HSE06 run on PtZn7Ni (Fmm2), on the lattice of PtZn7Ag finished: DOS within ~0.2 eV of E_F = 0.271 states/eV per atom
PBEsol run on Hf2Sn (I4/mmm, no. 139), biaxially strained by -1.5% in the (001) plane (remark: doubtful: the average over energy may be far from the value at the Fermi level itself, and can even change the other way) finished: DOS within ~0.2 eV of E_F = 0.520 states/eV per atom
PBEsol run on GdSc2ZnN (P4/mmm), at 5 GPa finished: DOS within ~0.2 eV of E_F = 0.755 states/eV per atom, degree of spin polarisation around E_F = -22.61 %, maximum atom-resolved spin moment = 6.927 μ_B
LDA (VWN) run on Ti3Ru4 (I4/mmm, no. 139) finished: DOS within ~0.2 eV of E_F = 1.103 states/eV per atom
r2SCAN-L run on Sc5PSe4 (I4/m), +0.8% uniaxial strain along [100] finished: DOS within ~0.2 eV of E_F = 0.508 states/eV per atom
OFR2 run on AgCu7 (Fm-3m) finished: DOS within ~0.2 eV of E_F = 0.314 states/eV per atom
SCAN run on SnMo2S3Se3 (P3m1) finished: DOS within ~0.2 eV of E_F = 0.137 states/eV per atom
r2SCAN run on La2Ni2SnSiAs2 (P4mm, no. 99), biaxially strained by -1% in the (001) plane finished: DOS within ~0.2 eV of E_F = 0.555 states/eV per atom, strain energy = 2.248 meV atom⁻¹, mean in-plane normal stress in the tension-positive convention = -1.696 GPa
r2SCAN run on Au2CuSn4 (C2/m, no. 12), +4.5% (010) biaxial strain, out-of-plane dimension fixed finished: DOS within ~0.2 eV of E_F = 0.381 states/eV per atom, mean in-plane normal stress in the tension-positive convention = 5.325 GPa
PBEsol run on Mn3FePd4 (P2/m, no. 10), biaxially strained by +0.5% in the (001) plane finished: DOS within ~0.2 eV of E_F = 0.698 states/eV per atom, degree of spin polarisation around E_F = -55.10 %, maximum atom-resolved spin moment = 3.819 μ_B, strain energy = 0.588 meV atom⁻¹, mean in-plane normal stress in the tension-positive convention = 1.517 GPa
v2-sregTM run on Sc2MnCuGa4 (Amm2, no. 38) finished: DOS within ~0.2 eV of E_F = 0.530 states/eV per atom, degree of spin polarisation around E_F = -44.05 %, maximum atom-resolved spin moment = 2.680 μ_B
r2SCAN run on Cu3Au-type HfIr3, under an applied pressure of 2 GPa finished: DOS within ~0.2 eV of E_F = 0.655 states/eV per atom, Fermi velocity averaged over the Fermi surface = 5.118 10⁵ m/s, G_H = 172.7 GPa, modulus of elasticity (Hill average) = 436.8 GPa, elastic stiffness coefficient c11 = 461.3 GPa, elastic stiffness coefficient c12 = 234.1 GPa
optB88-vdW run on SrAg2Si2 (I4/mmm, no. 139), biaxially strained by -2% in the (001) plane finished: DOS within ~0.2 eV of E_F = 0.282 states/eV per atom, strain energy = 6.040 meV atom⁻¹, mean in-plane normal stress in the tension-positive convention = -2.428 GPa
PBEsol run on Ba3CaLa2N4 (Pm, no. 6) finished: DOS within ~0.2 eV of E_F = 0.363 states/eV per atom
MS1 run on RuPdAs (F-43m, no. 216) finished: DOS within ~0.2 eV of E_F = 0.401 states/eV per atom, Fermi velocity averaged over the Fermi surface = 7.208 10⁵ m/s
v2-sregTM run on Rb3O4F (I4/mmm, no. 139) finished: DOS within ~0.2 eV of E_F = 1.436 states/eV per atom
PBEsol run on B3AlP3As (Pmm2, no. 25) finished: DOS within ~0.2 eV of E_F = 0.101 states/eV per atom, G_H = 83.44 GPa, modulus of elasticity (Hill average) = 206.5 GPa, ν_VRH = 0.237, Vickers hardness (empirical model) = 12.60 GPa, longitudinal acoustic velocity (polycrystalline average) = 8.470 km s⁻¹
MS-PBEl run on ordered InP0.2Sb0.8 (Cmmm, no. 65), under an applied pressure of 2 GPa finished: DOS within ~0.2 eV of E_F = 0.469 states/eV per atom
r2SCAN run on Au2Ga (P6_3/mmc, no. 194) finished: DOS within ~0.2 eV of E_F = 0.302 states/eV per atom
PBEsol run on MnCo2Al5 (I4/mmm, no. 139) finished: DOS within ~0.2 eV of E_F = 0.418 states/eV per atom, degree of spin polarisation around E_F = 37.36 %, maximum atom-resolved spin moment = 2.120 μ_B, magnetocrystalline anisotropy energy (MAE, easy axis positive) = 0.002 meV atom⁻¹, MAE density (easy axis if positive) = 0.026 MJ/m³, M_orb for the most magnetic atomic species = 0.010 μ_B
LDA run on ZnN (F-43m, no. 216) finished: DOS within ~0.2 eV of E_F = 0.756 states/eV per atom, Fermi velocity averaged over the Fermi surface = 4.627 10⁵ m/s
LDA run on MoPtSe2Te2 (Cm, no. 8) finished: DOS within ~0.2 eV of E_F = 0.610 states/eV per atom
PBEsol run on TiNb4N5 (C2/m, no. 12), under an applied pressure of 12 GPa finished: DOS within ~0.2 eV of E_F = 0.395 states/eV per atom
HSE06 run on ordered Sn0.5Si0.5As (I-42d, no. 122) finished: DOS within ~0.2 eV of E_F = 0.045 states/eV per atom